the thermal ALD process for NiSi with Ni(CH2CHCH2)2 as the first precursor and SiH3Cl as the second reactant on Ni- and Si-co-terminated NiSi(111) (doses: 10 Pa for 2 s then 100 Pa for 10 s, with 5 s purges) was studied in a mean-field microkinetic model on r2SCAN+rVV10//rev-vdW-DF2 (worse than guessing on published processes) (remark: this model missed its lab check; growth from the precursor alone may be false; the model has no sink for the precursor's carbon, so any that stays limits growth; no growth of NiSi, with solid C favoured; that may be false, as this functional puts deposition too far uphill; not yet steady), where its net Ni growth per cycle (200 °C) equals 0.0093 atoms/nm², its net Si growth per cycle (200 °C) equals 0.00 atoms/nm², its net Ni growth per cycle (300 °C) equals 0.14 atoms/nm² and its net Si growth per cycle (300 °C) equals 0.00 atoms/nm². thermal ALD of Ni2Si on the Ni-terminated (100) face of δ-Ni2Si (b axis shortest, c axis longest) with Ni(CO)4 in the first half-cycle and SiH4 in the second (doses: 10 Pa for 2 s then 100 Pa for 10 s, with 5 s purges) was studied in a mean-field microkinetic model on optB88-vdW//rev-vdW-DF2 (worse than guessing on published processes) (remark: this model missed its lab check; growth from the precursor alone may be false; the model has no sink for the precursor's carbon, so any that stays limits growth; saturation is unsure, as dense layers rebuild the surface; unlimited, CVD-like growth from an endless supply of gas, off the film's composition, with solid C favoured), where its net Ni growth per cycle (400 °C) equals 160000 atoms/nm² and its net Si growth per cycle (400 °C) equals 310000 atoms/nm². Within a mean-field microkinetic model on RPBE//rev-vdW-DF2 (worse than guessing on published processes), thermally activated (plasma-free) ALD of NiSi2 on NiSi2(111) with Si termination, exposures in the order Ni(CH2CHCH2)2, SiCl4, H2 (doses: 10 Pa for 2 s then 100 Pa for 10 s then 100 Pa for 10 s, with 5 s purges) (remark: this model missed its lab check; growth from the precursor alone may be false; the model has no sink for the precursor's carbon, so any that stays limits growth; saturation is unsure, as dense layers rebuild the surface; no growth of NiSi2, with solid C favoured; that may be false, as this functional puts deposition too far uphill; not yet steady) is found to have a net Ni growth per cycle (100 °C) of 0.0057 atoms/nm², a net Si growth per cycle (100 °C) of 0.00 atoms/nm², a net Ni growth per cycle (200 °C) of 0.034 atoms/nm² and a net Si growth per cycle (200 °C) of 0.00 atoms/nm².